{"formula": "wurtzite ZnSe", "sg": "P63mc", "case": "+1% uniaxial strain along [0001], other dimensions held", "xc": "HSE06@PBE", "calculated band gap Eg [eV]": 2.35, "experiment": "unstrained ZnSe (wurtzite, P63mc): band gap 2.8 eV (0 K, direct)"}